According to r²SCAN+rVV10, ZrSnW₂N₆ (R3) has a net magnetic moment of 0.00 μB/atom.